Within r²SCAN, Pd at the Rh/TiN coincidence phase boundary with (111) planes facing each other and Ti-terminated TiN (solute coverage 1 atom per 1.00 nm², 16:13 coincidence cell, 13.9° rotation, TiN strained -0.4% and -0.4%) (remark: not checked against measurements; an idealized interface, with no sites tried inside the TiN) is found to have a segregation energy from a substitutional site in bulk Rh (negative if bound) (most stable site) of -0.17 eV.
Within r²SCAN, Pt impurity at the Σ5 (210)[001] symmetric tilt grain boundary in face-centered cubic Rh (one segregated atom for every 0.81 nm² of boundary) (remark: this method missed its lab check) is found to have a segregation energy from a substitutional site in bulk Rh (negative if bound) (most stable site) of -0.29 eV.